First-principles data

According to r2SCAN meta-GGA, the (113) surface of RuAl4 (P-421c) has a γ<sub>surf</sub> of 1.52 J/m2.
According to r2SCAN+rVV10, a cubic Laves phase LaAl<sub>2</sub>(331) slab has a γ<sub>surf</sub> of 1.27 J/m2.